First-principles data

Calculations on the band of the antisymmetric deformation of CH3 bonded to Si (4 modes per cell) at the reacting site after the step O-H* + SiMe3(NEt2) → O-SiMe2(NEt2)* + CH4 on amorphous SiO2 with 4.1 OH per nm² (1.5 nm² cell) with PBEsol (remark: not checked against measurements; one small patch, and a learned potential made the glass; the product may have lower forms) yield an infrared intensity (per cell, field normal to the surface) of 9.5 km/mol.